Calculated properties

## α-cristobalite SiO2(101) with a single-silanol density of 4.9 nm⁻², reaction O-SiH3* + AcOH → O-SiH2(OAc)* + H2 (co-reactant's ligand exchange; following O-H* + SiH3(NiPr2) → O-SiH3* + HNiPr2; the grafted Si is bonded to one O of the surface), in-plane supercell area of 1.63 nm²
r2SCAN+rVV10 results
vacuum-referenced highest occupied level of the unreacted slab: -8.12 eV
pre-reaction slab LUMO (vs. vacuum): -1.52 eV
outward dipole moment of the cell at the transition state relative to the unreacted surface: 0.10 e Å